* monoclinic Nb3TiSe2 (No. 12): r²SCAN modulus of rigidity (G) 54 GPa, tensile modulus 140 GPa
* orthorhombic PtRh3CsGe3 (No. 65): r²SCAN mass density 8.29 g/cm³, signed distance to the hull of all other phases (positive above) 31 meV atom⁻¹, energy of cohesion 4.76 eV/atom, electronic density of states at the Fermi level N(EF) 0.32 per eV per atom